CaLa2B10O19 (lanthanum calcium borate) in C2 by r2SCAN (remark: signs depend on the cell's orientation) -> Pockels coefficient (r12) -1.52 pm/V, Pockels coefficient (r61) -0.99 pm/V, Pockels coefficient (r43) 0.50 pm/V, Pockels coefficient (r22) -0.43 pm/V, Pockels coefficient (r52) 0.38 pm/V, Pockels coefficient (r32) 0.21 pm/V
CaZn2WN4 in Pmn21 by r2SCAN (remark: signs depend on the cell's orientation) -> Pockels coefficient (r13) -2.41 pm/V, Pockels coefficient (r33) 2.24 pm/V, Pockels coefficient (r51) -2.11 pm/V, Pockels coefficient (r42) -0.79 pm/V, Pockels coefficient (r23) -0.62 pm/V
Al2GeTe in I-42d by r²SCAN and r²SCAN+rVV10 (remark: signs depend on the cell's orientation) -> Pockels coefficient (r63) 2.68 pm/V, Pockels coefficient (r41) 2.58 pm/V
AgGaSeS in Cc by r2SCAN (remark: signs depend on the cell's orientation) -> Pockels coefficient (r11) -0.30 pm/V, Pockels coefficient (r21) 0.19 pm/V, Pockels coefficient (r62) 0.18 pm/V, Pockels coefficient (r33) -0.11 pm/V
Mg3Al14O24 in Cm by r2SCAN (remark: signs depend on the cell's orientation) -> Pockels coefficient (r13) 0.11 pm/V, Pockels coefficient (r33) 0.09 pm/V, Pockels coefficient (r53) 0.07 pm/V, Pockels coefficient (r31) 0.06 pm/V, Pockels coefficient (r42) -0.06 pm/V, Pockels coefficient (r11) -0.05 pm/V
LiGeBO4 in I-4 by r2SCAN (remark: signs depend on the cell's orientation) -> Pockels coefficient (r51) -1.21 pm/V, Pockels coefficient (r13) -1.17 pm/V, Pockels coefficient (r41) 0.44 pm/V, Pockels coefficient (r63) 0.16 pm/V
Li3AlSiO5 in Pna21 by r2SCAN (remark: signs depend on the cell's orientation) -> Pockels coefficient (r33) 1.98 pm/V, Pockels coefficient (r42) -0.63 pm/V, Pockels coefficient (r23) -0.56 pm/V, Pockels coefficient (r51) -0.48 pm/V, Pockels coefficient (r13) -0.42 pm/V
Sc4Ti3O12 in P1 by r2SCAN (remark: signs depend on the cell's orientation) -> Pockels coefficient (r42) 0.33 pm/V, Pockels coefficient (r41) 0.28 pm/V, Pockels coefficient (r63) -0.18 pm/V, Pockels coefficient (r23) -0.17 pm/V, Pockels coefficient (r52) -0.16 pm/V, Pockels coefficient (r22) 0.01 pm/V